Calculated properties

r2SCAN + T-matrix and Boltzmann transport run on 4H-carborundum (P6_3mc), substitutional palladium on the silicon site, polytype 4H, Si h-site, defect charge -1, spin 2S = 3, no carrier-phonon scattering, N_def = 1×10²⁰ cm⁻³ (remark: this method missed its lab check on dopants that give free carriers; the defect's scattering is probably a little low; leaves out scattering by the defect's spin or reorientation) finished: mean defect-induced phonon scattering rate at 2 THz = 1.2 ns⁻¹, mean defect-induced phonon scattering rate at 3 THz = 21 ns⁻¹, mean defect-induced phonon scattering rate at 4 THz = 730 ns⁻¹, mean defect-induced phonon scattering rate at 6 THz = 59 ns⁻¹, mean defect-induced phonon scattering rate at 8 THz = 73 ns⁻¹, mean defect-induced phonon scattering rate at 12 THz = 98 ns⁻¹